Calculated properties

- P on Si's site with added H near the interface of SiO2 on Si0.75Ge0.25(001) strained to Si, 3.5 Å into the Si0.75Ge0.25 from interface 1: HISS (remark: one site in one model; shallow levels aren't counted; the passivant doesn't stay bonded at the defect) stable charge state q at EF = EV (Si₀.₇₅Ge₀.₂₅) 2 e, charge state with the lowest formation energy for EF at the CBM of Si₀.₇₅Ge₀.₂₅ 0.00 e
- S on Si's site near the interface of pseudomorphic Si0.75Ge0.25 on Si(001), in the Si₀.₇₅Ge₀.₂₅, 3.3 Å away from interface 1: HISS (remark: one site in one model; shallow levels aren't counted) stable charge state q at EF = EV (Si₀.₇₅Ge₀.₂₅) 2 e, charge state with the lowest formation energy for EF at the CBM of Si₀.₇₅Ge₀.₂₅ 0.00 e
- O vacancy with added N near the interface of HfO2/SiO2 on Si0.75Ge0.25(001) strained to Si, in a-SiO₂, 0.1 Å from Si₀.₇₅Ge₀.₂₅/SiO₂ interface 1 at the top Si₀.₇₅Ge₀.₂₅(001) surface: DFT (r2SCAN) (remark: one site in one model; shallow levels aren't counted) stable charge state q at EF = EV (Si₀.₇₅Ge₀.₂₅) 0.00 e, charge state with the lowest formation energy for EF at the CBM of Si₀.₇₅Ge₀.₂₅ -1 e